{"formula": "hydroxylated low-cristobalite SiO2(101) with 4.9 non-geminal silanols per nm²", "case": "etch step (*O)SiF3 + HCl(g) → *OH + SiClF3(g) (HCl breaking the last Si-O back bond; once the site has reacted with 2 HF), lateral cell area of 1.63 nm²", "xc": "ωB97M-V//r2SCAN+rVV10 with a CCSD(T) cluster correction", "remark": "not checked against measurements", "adsorption energy before reaction (negative if bound) [eV]": -0.43, "reaction energy (from the separated reactants to the separated products) [eV]": 0.58, "reaction energy (from the separated reactants to the adsorbed products, before desorption) [eV]": 0.24, "desorption energy of the gaseous product [eV]": 0.33}
{"formula": "CHCHCHCHC adsorbed on Ru(10-11)", "xc": "rev-vdW-DF2", "shortest bond from adsorbate C to surface Ru [Å]": 2.04, "longest C-C bond length within the adsorbate [Å]": 1.46, "longest C-H bond length within the adsorbate [Å]": 1.14}
{"formula": "indium gallium oxide (amorphous, 1 In per 2 Ga)", "case": "In atom (bonded to 5 O; 2.94 Å from the defect) at interstitial H (charge +1; as a hydroxyl; nearest metals Ga at 2.5 Å, Ga at 2.6 Å, In at 2.7 Å, Ga at 2.7 Å and In at 2.9 Å)", "xc": "DFT-r2SCAN", "remark": "such values missed their lab check, which had only other elements; a learned potential made the glass; includes a lasting rearrangement of the glass", "quadrupole coupling C_Q of ¹¹⁵In [MHz]": -153, "field-gradient asymmetry η": 0.33}
{"formula": "low-density a-InGaZnO4 (ρ = 5.53 g/cm³)", "case": "O atom (bonded to 2 In, 1 Ga and 1 Zn at 1.81 to 2.37 Å), defect-free, melt-quenched sample 8", "xc": "r2SCAN with semicore states", "remark": "such values missed their lab check; a learned potential made the glass", "quadrupole coupling C_Q of ¹⁷O [MHz]": 2.64}